DFT results

a (130)-oriented Y$_{3}$CBi surface (Cmcm) was studied in DFT-r2SCAN, where its work function equals 3.33 eV.